Calculated properties

- GeSb2Se2Te2, sheet: PBE (remark: doubtful) ionization energy 5.2 eV
- trigonal Pt3TeSe5 [P3m1], neutral Se-site vacancy (site 5 of 5), supercell size: 36 atoms, reference: pure elements: SevenNet-0 (machine-learned potential) (remark: doubtful: it includes the strain energy of another functional's geometry) E_form 0.4 eV